DFT results

Crystal, Space group, System, Method, Net moment [μB/atom], experiment
SrCu3O4, Cmmm, -, PBEsol+SOC, 0.1, -
B20 MnSi, -, -, HSE06, 1.2, saturation moment per atom 0.2 μB (magnetization measurement)
Hf4Ru3Co, No. 47, (001) plane strained biaxially by +1%, WC, 0.1, -
MgCrIn4Se8, No. 160, -, PBEsol, 0.2, -